DFT results

* bare monoclinic HfO2(-111), C atom (bonded to 3 H and N; C-N 1.45 Å; one of 7 alike) of intact adsorbed Zr(NMe2)4, coverage 0.76 per nm²: r2SCAN on r2SCAN+rVV10 geometries Bader atomic charge q(C) in the electronic ground state 0.39 e, Bader atomic charge q(C) in the core-hole final state, hole charge counted -0.75 e, adsorbate Bader electron gain in the core-hole state (overstates charge transfer) 0.16, peak-to-peak variation of the initial-state carbon 1s shift among like atoms 0.23 eV
* α-cristobalite SiO2(101) with 4.9 single silanols per nm², reaction O-SiH2(NHtBu)* + O3 → O-SiH(NHtBu)(OOOH)* (oxidant's insertion; following O-H* + SiH2(NHtBu)2 → O-SiH2(NHtBu)* + tBuNH2; the grafted Si is bonded to one O of the surface), 1.63 nm² cell: r2SCAN+rVV10 Bader charge on the reacting Si atom in the transition state 2.98 e, Bader charge on the reacting H atom in the transition state -0.42 e